First-principles data

gas-phase reaction (cod)Rh(acac) + SiH$_2$Cl$_2$ → (cod)Rh(SiHCl$_2$) + acacH, Hacac: acetylacetone (enol), acac: acetylacetonate, cod: 1,5-cyclooctadiene / transition-state theory with Eckart tunneling on ωB97M-V//ωB97X-D3(BJ) (remark: not checked against measurements) / base-10 logarithm of the limiting high-pressure rate constant k$_∞$ in cm³ molecule⁻¹ s⁻¹ at 100 °C: -24.7 / base-10 logarithm of the limiting high-pressure rate constant k$_∞$ in cm³ molecule⁻¹ s⁻¹ at 200 °C: -22.6 / base-10 logarithm of the limiting high-pressure rate constant k$_∞$ in cm³ molecule⁻¹ s⁻¹ at 300 °C: -21.2 / base-10 logarithm of the limiting high-pressure rate constant k$_∞$ in cm³ molecule⁻¹ s⁻¹ at 400 °C: -20.2
formation of Co(SiH$_2$Cl)Cl$_3$ from CoCl$_2$ and SiH$_2$Cl$_2$ by gas-phase oxidative addition / transition-state theory with Eckart tunneling on PBE0-D3(BJ)//ωB97X-D3(BJ) (remark: the same calculation in ωB97M-V missed its lab check on rates; needs a change of spin, so may be far slower; may be far slower at low pressure; a path in another spin may be far faster) / log10 of the rate constant in cm³ molecule⁻¹ s⁻¹ (100 °C, sextet path, high-pressure limit): -62.7 / log10 of the rate constant in cm³ molecule⁻¹ s⁻¹ (200 °C, sextet path, high-pressure limit): -52.2 / log10 of the rate constant in cm³ molecule⁻¹ s⁻¹ (300 °C, sextet path, high-pressure limit): -45.3 / log10 of the rate constant in cm³ molecule⁻¹ s⁻¹ (400 °C, sextet path, high-pressure limit): -40.5
gas-phase reaction HfI4 + SiCl(OSiH3)3 → HfClI3 + SiI(OSiH3)3, second reactant: a molecular model of a chloride; surface modeled: silica / transition-state theory with Eckart tunneling on ωB97M-V//ωB97X-D3(BJ) (remark: not checked against measurements; another of the model's groups binds in the highest saddle, which may lie too low) / base-10 logarithm of the limiting high-pressure rate constant k$_∞$ in cm³ molecule⁻¹ s⁻¹ at 100 °C: -25.6 / base-10 logarithm of the limiting high-pressure rate constant k$_∞$ in cm³ molecule⁻¹ s⁻¹ at 200 °C: -23.7 / base-10 logarithm of the limiting high-pressure rate constant k$_∞$ in cm³ molecule⁻¹ s⁻¹ at 300 °C: -22.5 / base-10 logarithm of the limiting high-pressure rate constant k$_∞$ in cm³ molecule⁻¹ s⁻¹ at 400 °C: -21.5
Ir(Me-amd)(CO)$_2$ + H → Ir(CH$_3$NC(CH$_2$)NCH$_3$)(CO)$_2$ + H$_2$ in the gas phase, Me-amd: N,N'-dimethylacetamidinate / transition-state theory with Eckart tunneling on ωB97M-V//ωB97X-D3(BJ) (remark: not checked against measurements; the pair may be trapped as a complex) / base-10 logarithm of the limiting high-pressure rate constant k$_∞$ in cm³ molecule⁻¹ s⁻¹ at 100 °C: -15.5 / base-10 logarithm of the limiting high-pressure rate constant k$_∞$ in cm³ molecule⁻¹ s⁻¹ at 200 °C: -14.7 / base-10 logarithm of the limiting high-pressure rate constant k$_∞$ in cm³ molecule⁻¹ s⁻¹ at 300 °C: -14.0 / base-10 logarithm of the limiting high-pressure rate constant k$_∞$ in cm³ molecule⁻¹ s⁻¹ at 400 °C: -13.5
gas-phase silylation MoH2Cp2 + SiHCl3 → MoH(SiCl3)Cp2 + H2 / transition-state theory with Eckart tunneling on ωB97M-V//ωB97X-D3(BJ) (remark: not checked against measurements; part of the path wasn't followed, so the barrier may be higher) / base-10 logarithm of the limiting high-pressure rate constant k$_∞$ in cm³ molecule⁻¹ s⁻¹ at 100 °C: -35.5 / base-10 logarithm of the limiting high-pressure rate constant k$_∞$ in cm³ molecule⁻¹ s⁻¹ at 200 °C: -30.9 / base-10 logarithm of the limiting high-pressure rate constant k$_∞$ in cm³ molecule⁻¹ s⁻¹ at 300 °C: -27.9 / base-10 logarithm of the limiting high-pressure rate constant k$_∞$ in cm³ molecule⁻¹ s⁻¹ at 400 °C: -25.7
gas-phase proton-transfer reaction SiCl(CH$_3$)$_2$(OH) + H$_2$O → SiCl(CH$_3$)(OH)$_2$ + CH$_4$ / transition-state theory with Eckart tunneling on ωB97M-V//ωB97X-D3(BJ) (remark: this method missed its lab check on rates) / base-10 logarithm of the limiting high-pressure rate constant k$_∞$ in cm³ molecule⁻¹ s⁻¹ at 100 °C: -37.2 / base-10 logarithm of the limiting high-pressure rate constant k$_∞$ in cm³ molecule⁻¹ s⁻¹ at 200 °C: -32.5 / base-10 logarithm of the limiting high-pressure rate constant k$_∞$ in cm³ molecule⁻¹ s⁻¹ at 300 °C: -29.4 / base-10 logarithm of the limiting high-pressure rate constant k$_∞$ in cm³ molecule⁻¹ s⁻¹ at 400 °C: -27.2
the gas-phase oxidative addition W(CO)5 + HBr → WHBr(CO)5 / transition-state theory with Eckart tunneling on PW6B95-D3(BJ)//ωB97X-D3(BJ) (remark: the same calculation in ωB97M-V missed its lab check on rates; in ωB97M-V at 300 °C it's limited by collisions, so only an upper bound; part of the path wasn't followed, so the barrier may be higher; overstated, as the saddle lies below the reactants; may be far slower at low pressure) / base-10 logarithm of the limiting high-pressure rate constant k$_∞$ in cm³ molecule⁻¹ s⁻¹ at 100 °C: -9.6 / base-10 logarithm of the limiting high-pressure rate constant k$_∞$ in cm³ molecule⁻¹ s⁻¹ at 200 °C: -9.5 / base-10 logarithm of the limiting high-pressure rate constant k$_∞$ in cm³ molecule⁻¹ s⁻¹ at 300 °C: -9.5 / base-10 logarithm of the limiting high-pressure rate constant k$_∞$ in cm³ molecule⁻¹ s⁻¹ at 400 °C: -9.7
the gas-phase protolysis Sn(CH3)4 + CH3C(O)OH → Sn(CH3C(O)O)(CH3)3 + CH4 / transition-state theory with Eckart tunneling on PBE0-D3(BJ)//ωB97X-D3(BJ) (remark: the same calculation in ωB97M-V missed its lab check on rates) / base-10 logarithm of the limiting high-pressure rate constant k$_∞$ in cm³ molecule⁻¹ s⁻¹ at 100 °C: -27.7 / base-10 logarithm of the limiting high-pressure rate constant k$_∞$ in cm³ molecule⁻¹ s⁻¹ at 200 °C: -25.0 / base-10 logarithm of the limiting high-pressure rate constant k$_∞$ in cm³ molecule⁻¹ s⁻¹ at 300 °C: -23.1 / base-10 logarithm of the limiting high-pressure rate constant k$_∞$ in cm³ molecule⁻¹ s⁻¹ at 400 °C: -21.8
gas-phase abstraction reaction of SiCl(CH$_3$)$_3$ with CH$_3$ to give Si(CH$_3$)$_3$ and CH$_3$Cl / transition-state theory with Eckart tunneling on CCSD(T)//ωB97X-D3(BJ) (remark: this method's rates of abstraction were about tenfold off measurements) / base-10 logarithm of the limiting high-pressure rate constant k$_∞$ in cm³ molecule⁻¹ s⁻¹ at 100 °C: -36.2 / base-10 logarithm of the limiting high-pressure rate constant k$_∞$ in cm³ molecule⁻¹ s⁻¹ at 200 °C: -31.2 / base-10 logarithm of the limiting high-pressure rate constant k$_∞$ in cm³ molecule⁻¹ s⁻¹ at 300 °C: -27.9 / base-10 logarithm of the limiting high-pressure rate constant k$_∞$ in cm³ molecule⁻¹ s⁻¹ at 400 °C: -25.7
gas-phase protolysis TaH3Cp2 + HI → TaH2Cp2I + H2 / transition-state theory with Eckart tunneling on PBE0-D3(BJ)//ωB97X-D3(BJ) (remark: the same calculation in ωB97M-V missed its lab check on rates) / base-10 logarithm of the limiting high-pressure rate constant k$_∞$ in cm³ molecule⁻¹ s⁻¹ at 100 °C: -18.8 / base-10 logarithm of the limiting high-pressure rate constant k$_∞$ in cm³ molecule⁻¹ s⁻¹ at 200 °C: -17.4 / base-10 logarithm of the limiting high-pressure rate constant k$_∞$ in cm³ molecule⁻¹ s⁻¹ at 300 °C: -16.5 / base-10 logarithm of the limiting high-pressure rate constant k$_∞$ in cm³ molecule⁻¹ s⁻¹ at 400 °C: -15.8
gas-phase proton-transfer reaction SiF$_3$OCH$_3$ + CH$_3$OH → SiF$_2$(OCH$_3$)$_2$ + HF / transition-state theory with Eckart tunneling on ωB97M-V//ωB97X-D3(BJ) (remark: this method missed its lab check on rates) / base-10 logarithm of the limiting high-pressure rate constant k$_∞$ in cm³ molecule⁻¹ s⁻¹ at 100 °C: -25.9 / base-10 logarithm of the limiting high-pressure rate constant k$_∞$ in cm³ molecule⁻¹ s⁻¹ at 200 °C: -23.6 / base-10 logarithm of the limiting high-pressure rate constant k$_∞$ in cm³ molecule⁻¹ s⁻¹ at 300 °C: -22.0 / base-10 logarithm of the limiting high-pressure rate constant k$_∞$ in cm³ molecule⁻¹ s⁻¹ at 400 °C: -20.9
formation of Hf(CH$_3$O)$_3$(HCHO) and HF from Hf(CH$_3$O)$_4$ and a free F atom via gas-phase abstraction / transition-state theory with Eckart tunneling on PW6B95-D3(BJ)//ωB97X-D3(BJ) (remark: not checked against measurements; in ωB97M-V at 300 °C it's limited by collisions, so only an upper bound; overstated, as the saddle lies below the reactants) / base-10 logarithm of the limiting high-pressure rate constant k$_∞$ in cm³ molecule⁻¹ s⁻¹ at 100 °C: -9.3 / base-10 logarithm of the limiting high-pressure rate constant k$_∞$ in cm³ molecule⁻¹ s⁻¹ at 200 °C: -9.2 / base-10 logarithm of the limiting high-pressure rate constant k$_∞$ in cm³ molecule⁻¹ s⁻¹ at 300 °C: -9.2 / base-10 logarithm of the limiting high-pressure rate constant k$_∞$ in cm³ molecule⁻¹ s⁻¹ at 400 °C: -9.2